| formula | space group | case | method | remark | result |
|---|---|---|---|---|---|
| SrCa$_{2}$P$_{2}$ | No. 164 | strontium vacancy | r²SCAN+rVV10 with HSE06 band edges | further charges may be stable | double acceptor level (2-/-) above E$_{v}$ 0.59 eV; double acceptor level (2-/-) below E$_{c}$ 1.73 eV |
| Ba$_{2}$FeNi$_{2}$N$_{2}$(010) surface | No. 64 | terminated by Ba over NiN | r2SCAN meta-GGA | - | magnetic moment within the atomic spheres of the uppermost Ni atoms 0.28 Bohr magnetons; magnetic moment within the atomic spheres of the uppermost Fe atoms 2.46 Bohr magnetons |
| Y$_{2}$AgAuS$_{4}$(11$\bar{2}$0) surface | No. 187 | terminated by Y$_{2}$AgAuS$_{4}$ over Y$_{2}$AgAuS$_{4}$ | r²SCAN+rVV10 | - | displacement of surface silver atoms away from the middle of the slab -0.41 Å; displacement of surface yttrium atoms away from the middle of the slab -0.29 Å; displacement of surface sulfur atoms away from the middle of the slab 0.00 Å; displacement of surface gold atoms away from the middle of the slab -0.30 Å |
| Ta$_{2}$Ge(100) surface | No. 62 | terminated by Ta over 2 Ge | r2SCAN meta-GGA | - | electron work function 3.69 eV |
| Y$_{5}$Mg$_{13}$Cu$_{5}$(021) surface | No. 63 | terminated by Mg over MgCu and, on the other side, terminated by Mg over Mg and YMg$_{2}$Cu | r2SCAN meta-GGA | - | mean E$_{surf}$ 1.06 J m-2; half the trace of the mean surface stress tensor (tensile positive) 0.6 N/m |
| Sr$_{2}$Ag$_{3}$Au(010) surface | No. 8 | terminated by Sr$_{2}$Ag$_{3}$Au over Sr$_{2}$Ag$_{3}$Au | r2SCAN meta-GGA | - | displacement of surface strontium atoms away from the middle of the slab -0.18 Å; displacement of surface silver atoms away from the middle of the slab 0.02 Å; displacement of surface gold atoms away from the middle of the slab -0.12 Å |
| zinc telluride | - | palladium hopping between interstitial positions, net charge 0 | r2SCAN meta-GGA | - | ΔE$_{m}$ for 3D migration 0.25 eV |
| ScF3 | Pm-3m | interstitial Cu | HSE06 hybrid DFT | - | double donor level (+/2+) above E$_{v}$ 3.69 eV; double donor level (+/2+) below E$_{c}$ 5.11 eV; donor level (0/+) above E$_{v}$ 7.25 eV; donor level (0/+) below E$_{c}$ 1.55 eV; acceptor level (-/0) above E$_{v}$ 7.39 eV; acceptor level (-/0) below E$_{c}$ 1.40 eV |
| C16H20CuMo6N6O22 | P-1 | - | r²SCAN+rVV10 | - | single-layer electron affinity 2.98 eV; monolayer total magnetic moment 1 μB per formula unit; monolayer thickness t (top to bottom atomic plane) 11.52 Å; bulk interlayer spacing 9.28 Å; nearest atom-pair distance across the interlayer gap 2.06 Å |
| Mg$_{3}$ZnSe$_{4}$(100) surface | No. 215 | terminated by half a plane of Mg over 2 Se | r²SCAN+rVV10 | - | directionally averaged tensile surface stress -0.4 N/m |
| CoPd2O6 | P-31m | - | r²SCAN+U+rVV10 | - | single-layer electron affinity 6.58 eV; monolayer thickness t (top to bottom atomic plane) 1.91 Å; lattice strain on going from bulk to free-standing monolayer -0.3 %; bulk interlayer spacing 4.23 Å; nearest atom-pair distance across the interlayer gap 2.85 Å |
| tetragonal LaOF | P4/nmm | Co on La's site | HSE06 hybrid DFT | - | donor level (0/+) above E$_{v}$ 0.95 eV; donor level (0/+) below E$_{c}$ 5.41 eV; acceptor level (-/0) above E$_{v}$ 2.89 eV; acceptor level (-/0) below E$_{c}$ 3.48 eV; double acceptor level (2-/-) above E$_{v}$ 4.32 eV; double acceptor level (2-/-) below E$_{c}$ 2.05 eV |
| La$_{5}$YP$_{6}$(10$\bar{1}$) surface | No. 12 | terminated by La$_{5}$YP$_{6}$ over La$_{5}$YP$_{6}$ | r²SCAN+rVV10 | - | E$_{surf}$ 0.82 J m-2 |
| NiAsO2 | P2/c | (101) surface, ending in O over NiAs0.5 (out of NiAs) and O and, on the other side, ending in 0.5 As (out of NiAs) over O | r2SCAN meta-GGA | - | mean E$_{surf}$ 0.61 J m-2; half the trace of the mean surface stress tensor (tensile positive) 1.1 N/m |
| lithium peroxide | No. 189 | substitutional nitrogen on the oxygen site, 2e site (0, 0, 0.31), in equilibrium with the decomposition products of the host | r²SCAN with HSE06 band edges | - | formation energy ΔE$_{f}$ with the Fermi level at the center of the bandgap 3.26 eV |
| YbSe$_{2}$(100) surface | No. 129 | terminated by half a plane of YbSe$_{2}$ over YbSe$_{2}$ | r2SCAN meta-GGA | - | magnetic moment within the atomic spheres of the uppermost Yb atoms 0.50 Bohr magnetons |
| strontium thiogallate | No. 66 | neutral strontium vacancy, μ_Sr at the Sr-rich limit | r2SCAN meta-GGA | - | ΔM$_{tot}$ 0.0 Bohr magnetons |
| strontium gallate(010) surface | No. 14 | terminated by O over 2 O | r2SCAN meta-GGA | - | displacement of surface oxygen atoms away from the middle of the slab -0.22 Å |
| Sr2As | I4/mmm | (001) surface, ending in half a plane of Sr over As | r²SCAN+rVV10 | - | electron work function 2.80 eV |
| K3AlAs2 | P-1 | Al vacancy, site 2i at 0.43 0.28 0.08, in the growth that favours it most | r²SCAN+rVV10 with HSE06 band edges | further charges may be stable | defect formation energy of the +1 charge state for E$_{F}$ at the valence band edge 0.62 eV; defect formation energy of the 0 charge state for E$_{F}$ at the valence band edge 1.35 eV; defect formation energy of the -1 charge state for E$_{F}$ at the valence band edge 1.74 eV; defect formation energy of the -2 charge state for E$_{F}$ at the valence band edge 2.82 eV; defect formation energy of the -3 charge state for E$_{F}$ at the valence band edge 4.07 eV |
| beta-La$_{2}$WO$_{6}$ | - | oxygen self-interstitial | HSE06 hybrid DFT | - | transition level (0/2+) above E$_{v}$ 1.32 eV; transition level (0/2+) below E$_{c}$ 3.42 eV; transition level (2-/0) above E$_{v}$ 2.55 eV; transition level (2-/0) below E$_{c}$ 2.20 eV |
| Ca2InN | Cmcm | (010) surface, ending in In over In and, on the other side, ending in Ca over N | r2SCAN meta-GGA | - | mean E$_{surf}$ 0.95 J m-2; half the trace of the mean surface stress tensor (tensile positive) 0.1 N/m |
| Y$_{12}$Ni$_{6}$Pb(100) surface | No. 204 | terminated by Ni over 4 Y and Y$_{4}$Ni$_{4}$Pb | r2SCAN meta-GGA | - | displacement of surface nickel atoms away from the middle of the slab -1.10 Å |
| NaPrTe$_{2}$ | No. 227 | sodium vacancy, growth conditions giving the lowest defect formation energy | r²SCAN+rVV10 with HSE06 band edges | further charges may be stable | defect formation energy of the +1 charge state for E$_{F}$ at the valence band edge 1.71 eV; defect formation energy of the 0 charge state for E$_{F}$ at the valence band edge 1.55 eV; defect formation energy of the -1 charge state for E$_{F}$ at the valence band edge 1.60 eV |
| GaAl$_{3}$O$_{6}$ | No. 148 | substitutional magnesium on the aluminum site, crystallographic site 6c, frac. coords. [0, 0, 0.43] | r²SCAN with HSE06 band edges | further charges may be stable | acceptor level (-/0) above E$_{v}$ 1.52 eV; acceptor level (-/0) below E$_{c}$ 5.36 eV |
| Mg$_{3}$Te$_{2}$Se | No. 9 | selenium vacancy | r²SCAN+rVV10 with HSE06 band edges | further charges may be stable | transition level (0/2+) above E$_{v}$ 1.45 eV; transition level (0/2+) below E$_{c}$ 1.75 eV; acceptor level (-/0) above E$_{v}$ 2.95 eV; acceptor level (-/0) below E$_{c}$ 0.26 eV |
| orthorhombic calcium zirconate | No. 62 | substitutional iron on the zirconium site | r²SCAN with HSE06 band edges | - | double donor level (+/2+) above E$_{v}$ 0.72 eV; double donor level (+/2+) below E$_{c}$ 4.92 eV; donor level (0/+) above E$_{v}$ 1.93 eV; donor level (0/+) below E$_{c}$ 3.71 eV; acceptor level (-/0) above E$_{v}$ 1.96 eV; acceptor level (-/0) below E$_{c}$ 3.68 eV |
| Ho$_{6}$Ni$_{2}$Sn(101) surface | No. 71 | terminated by half a plane of Sn over HoNi | r2SCAN meta-GGA | - | E$_{surf}$ 1.13 J m-2 |
| quartz (silica) | No. 154 | hafnium–copper complex (Hf$_{\mathrm{Si}}$–Cu$_{\mathrm{i}}$) | HSE06 hybrid DFT | - | metastable donor level (0/+) above E$_{v}$ 6.06 eV; metastable donor level (0/+) below E$_{c}$ 1.73 eV |
| silver thioarsenate | No. 31 | substitutional phosphorus on the sulfur site, 4b site (0.23, 0.66, 0.58) | r²SCAN with HSE06 band edges | further charges may be stable | zero-phonon line for hole capture in charge state -1 0.98 eV; relaxation energy E$_{rel}$ (hole capture, initial charge -1) 0.20 eV; mean phonon energy of the q → q + 1 hole-capture transition with q = -1 25 meV; lower-bound Huang-Rhys factor for capture of a hole by the defect with charge -1 7.7; crossing-point barrier for nonradiative multiphonon hole capture by the center in charge state -1 0.79 eV; peak emission energy E$_{em}$ for hole capture at charge -1 (if radiative) 0.79 eV |
| NaPt$_{3}$B(0001) surface | No. 191 | terminated by Na over 3 Pt | r2SCAN meta-GGA | - | electron work function 3.08 eV |
| α-alumina | - | oxygen self-interstitial | HSE06 hybrid DFT | - | donor level (0/+) above E$_{v}$ 1.07 eV; donor level (0/+) below E$_{c}$ 7.03 eV; transition level (2-/0) above E$_{v}$ 4.26 eV; transition level (2-/0) below E$_{c}$ 3.84 eV |